Computed values

Compound  Space group  System  Theory  Result
Ba₃Sc₄O₉  R3̄  (011̄2) slab  DFT (r2SCAN)  surface energy 0.9 J/m2
Bi2S  P2/m  (001) surface  r²SCAN+rVV10  surface energy 0.2 J/m2
NiPd₂Te₂  Ibam  -  DFT (r2SCAN)  net magnetic moment 0.0 μB/atom
Mn₃FeGe₂  Ibam  -  DFT (r2SCAN)  density 6.95 g/cm³; energy above competing phases 8 meV/atom; cohesive energy 3.85 eV/atom; states at Fermi level 0.70 per eV per atom
forsterite (dimagnesium silicate)  Pnma  -  DD-r²SCANH  excess of the least direct gap over the band gap by DD-r2SCANH 0.00 eV
ordered Mg₀.₇₅Zn₀.₂₅O  P6₃/mmc  -  r²SCAN+rVV10  net magnetic moment 0.0 μB/atom
Fe₂RhBO₆  P2₁2₁2₁  -  r²SCAN+U  calculated least direct gap 1.67 eV
ordered Ta₀.₅Nb₀.₅OI₂  Pmn2₁  -  hybrid DFT (HSE06)  formation energy -1.4 eV/atom
Mo₈N₅  P4̄m2  -  DFT (r2SCAN)  density 9.30 g/cm³; energy above competing phases 111 meV/atom; cohesive energy 5.62 eV/atom; states at Fermi level 0.53 per eV per atom
Re₃TcC₂  P6₃/mmc  -  DFT (r2SCAN)  density 16.45 g/cm³; energy above competing phases -4 meV/atom; cohesive energy 7.44 eV/atom; states at Fermi level 0.26 per eV per atom
Th₂GeTe  R3̄m  -  DFT (r2SCAN)  density 9.10 g/cm³; energy above competing phases -46 meV/atom; cohesive energy 5.69 eV/atom; states at Fermi level 0.44 per eV per atom
CdAl₄As₄Te  I4̄  -  a fit to the RPA's screening (on r²SCAN's bands)  inverse range of the screening 1.17 Å⁻¹
CuVO₂(OH)₂  C2/c  -  r²SCAN+rVV10  calculated band gap 0.0 eV
CsBa₂PCl₂  P6₃/mmc  -  r²SCAN+rVV10  bulk modulus 26 GPa
Zr₂Ge₂SbTe  Pmma  -  DFT (r2SCAN)  volume 21 Å³/atom
KNaSi4O9  P-1  -  DFT (r2SCAN)  formation energy -2.8 eV/atom